Simulation summary

Q: What does DFT-LDA give for Kr [Fm-3m] (at 4 GPa)?
A: The bulk modulus is 29 GPa.
In experiments on Kr (solid, Fm-3m) at ambient pressure, the bulk modulus is 3.34 GPa (4 K, piston-cylinder compression).

Task: estimate the MACE-MPA-0 (machine-learned potential) result for Co2Pt2PdNi [P4mm].
Answer: bulk modulus 210 GPa

Q: What does SevenNet-0 (machine-learned potential) give for PtCo4Ni3 [Pmm2]?
A: The bulk modulus is 219 GPa.

Q: What does PET-MAD-S 1.6 (machine-learned potential) give for TiNb₄C₄ [No. 87]?
A: The bulk modulus is 214 GPa.

Task: estimate the WC result for Cs2GeBr4 [I4/mmm].
Answer: bulk modulus 19 GPa

Task: estimate the DFT (r2SCAN) result for InAl₂C [No. 194].
Answer: bulk modulus 109 GPa

Q: What does r2SCAN+rVV10 give for GePtS₃Se [No. 6]?
A: The bulk modulus is 44 GPa.

Task: estimate the DFT (PBEsol) result for Al₂S₃ [No. 109].
Answer: bulk modulus 31 GPa